Computed values

We ran HSE on an O vacancy with added 2 H near the interface of SiO2 on Si(001) (model 3) (0.3 Å into the Si from interface 1) (remark: one site in one model; not checked against measurements) and found that its binding energy (positive if bound) relative to 2 separate atoms of interstitial H 8.3 Å into the Si (Fermi level at the VBM of Si) is 2.18 eV, its binding energy (positive if bound) relative to 2 separate atoms of interstitial H 8.3 Å into the Si (Fermi level at mid-gap of Si) is 3.31 eV and its binding energy (positive if bound) relative to 2 separate atoms of interstitial H 8.3 Å into the Si (Fermi level at the CBM of Si) is 2.96 eV.